{"compound": "AcNbO4", "space_group": "I4_1/a, no. 88", "method": "r²SCAN", "ω_max(Γ) without LO-TO splitting [1/cm]": 814, "position of the strongest Raman peak between 120 and 400 cm⁻¹ [1/cm]": 309, "dS/dΩ of the strongest Raman line within 120–400 cm⁻¹ [10⁻⁹ per cm and steradian]": 187.7, "total Raman dS/dΩ (non-LO modes, 120–400 cm⁻¹) [10⁻⁹ per cm and steradian]": 481.5, "integrated intensity of the strongest Raman peak between 120 and 400 cm⁻¹ relative to the whole spectrum [%]": 21}
{"compound": "CuInMoO5", "space_group": "C2, no. 5", "method": "r²SCAN", "ω_max(Γ) without LO-TO splitting [1/cm]": 889}
{"compound": "SrIn2Ga2", "space_group": "I4/mmm, no. 139", "method": "r²SCAN", "ω_max(Γ) without LO-TO splitting [1/cm]": 231, "minimum optical vibrational frequency [1/cm]": 37, "vibrational frequency of strontium moving in phase with its own copies [1/cm]": 81}
{"compound": "CsSrF3", "space_group": "I4/mcm, no. 140", "method": "r2SCAN+rVV10", "ω_max(Γ) without LO-TO splitting [1/cm]": 435, "wavenumber of the most intense Raman band [1/cm]": 63, "Raman scattering efficiency of the strongest peak above 50 cm⁻¹ [10⁻⁹ per cm and steradian]": 3.7, "differential Raman cross-section per unit volume summed over all non-LO lines above 50 cm⁻¹ [10⁻⁹ per cm and steradian]": 11.7, "area fraction of the most intense Raman band among all bands above 50 cm⁻¹ (excluding longitudinal modes) [%]": 32}
{"compound": "RbZn(SO4)Cl", "space_group": "P2_1/c, no. 14", "method": "r²SCAN", "ω_max(Γ) without LO-TO splitting [1/cm]": 1242, "position of the strongest Raman peak between 700 and 1400 cm⁻¹ [1/cm]": 1004, "dS/dΩ of the strongest Raman line within 700–1400 cm⁻¹ [10⁻⁹ per cm and steradian]": 36.1, "total Raman dS/dΩ (non-LO modes, 700–1400 cm⁻¹) [10⁻⁹ per cm and steradian]": 58.8, "integrated intensity of the strongest Raman peak between 700 and 1400 cm⁻¹ relative to the whole spectrum [%]": 22}
{"compound": "Li2TiP2", "space_group": "P-3m1, no. 164", "method": "r²SCAN", "ω_max(Γ) without LO-TO splitting [1/cm]": 454, "minimum optical vibrational frequency [1/cm]": 204, "phonon ω_rms [1/cm]": 307}
{"compound": "K3PtH6", "space_group": "Fm-3m, no. 225", "method": "r²SCAN", "ω_max(Γ) without LO-TO splitting [1/cm]": 1870, "minimum optical vibrational frequency [1/cm]": 92, "vibrational frequency of hydrogen moving in phase with its own copies [1/cm]": 1068}
{"compound": "PbZr(BO3)2", "space_group": "R-3", "method": "r²SCAN", "ω_max(Γ) without LO-TO splitting [1/cm]": 1240, "position of the strongest Raman peak between 120 and 400 cm⁻¹ [1/cm]": 370, "dS/dΩ of the strongest Raman line within 120–400 cm⁻¹ [10⁻⁹ per cm and steradian]": 121.0, "total Raman dS/dΩ (non-LO modes, 120–400 cm⁻¹) [10⁻⁹ per cm and steradian]": 166.2, "integrated intensity of the strongest Raman peak between 120 and 400 cm⁻¹ relative to the whole spectrum [%]": 32}
{"compound": "Cs2CdP2O7", "space_group": "C2/c, no. 15", "method": "r²SCAN", "ω_max(Γ) without LO-TO splitting [1/cm]": 1125, "position of the strongest Raman peak between 120 and 400 cm⁻¹ [1/cm]": 187, "dS/dΩ of the strongest Raman line within 120–400 cm⁻¹ [10⁻⁹ per cm and steradian]": 17.6, "total Raman dS/dΩ (non-LO modes, 120–400 cm⁻¹) [10⁻⁹ per cm and steradian]": 32.9, "integrated intensity of the strongest Raman peak between 120 and 400 cm⁻¹ relative to the whole spectrum [%]": 12}
{"compound": "LaPt3B", "space_group": "P4mm, no. 99", "method": "r²SCAN", "ω_max(Γ) without LO-TO splitting [1/cm]": 550, "minimum optical vibrational frequency [1/cm]": 79, "vibrational frequency of lanthanum moving in phase with its own copies [1/cm]": 108}
{"compound": "Na3PO4", "space_group": "Pmn2_1, no. 31", "method": "r²SCAN", "ω_max(Γ) without LO-TO splitting [1/cm]": 1041, "position of the strongest Raman peak between 700 and 1400 cm⁻¹ [1/cm]": 924, "dS/dΩ of the strongest Raman line within 700–1400 cm⁻¹ [10⁻⁹ per cm and steradian]": 32.0, "total Raman dS/dΩ (non-LO modes, 700–1400 cm⁻¹) [10⁻⁹ per cm and steradian]": 40.9, "integrated intensity of the strongest Raman peak between 700 and 1400 cm⁻¹ relative to the whole spectrum [%]": 61}
{"compound": "LaPd3Al2", "space_group": "P6/mmm, no. 191", "method": "r²SCAN", "ω_max(Γ) without LO-TO splitting [1/cm]": 331, "minimum optical vibrational frequency [1/cm]": -25}